At the r2SCAN+SOC level, the Au_Rh defect in Y4RhAl [F-43m, #216] (1 of 4 replaced) shows a density of states within about 0.4 eV of the Fermi level of 0.825 states/eV per atom.
At the DFT-HSE06 level, Rb2CaNiF6 [Fm-3m, #225] shows a computed widest gap near the Fermi level of 6.529 eV, a computed gap between filled and empty levels of 6.529 eV and a largest spin moment on one atom of 1.809 μB.
At the MACE-MPA-0+D3(BJ) (machine-learned potential) level, the O_i⁰ defect in In7GaSe6S2 [Pm, #6] (32-atom supercell, referenced to the pure elements) shows a formation energy of -2.32 eV.
At the DFT-r2SCAN level, Ti5Ru4Cu [P4/m, #83] shows a lattice constant a of 6.839 Å, a lattice constant c of 3.075 Å, a density of 8.163 g/cm³, a mean distance to the nearest neighbour of 2.650 Å and a shortest distance between two atoms of 2.649 Å.
At the HISS level, a sheet of UB2O6 shows an ionization energy of 10.11 eV.
According to DFT-PBEsol, In3GaAl2N6 [C2, #5] (remark: without LO-TO splitting) has a highest zone-center phonon of 680 cm⁻¹.
According to PET-OMat-S (machine-learned potential), the Ba_K defect (site 2 of 2) in K2InBiCl6 [R3, #146] (1 of 8 replaced) has a substitution energy of -1.25 eV.
At the r2SCAN+D3(BJ) level, a 2D form of Hf3ZrTiSe10 [Cm, #8] (1 layer thick) shows an ionization energy of 5.78 eV.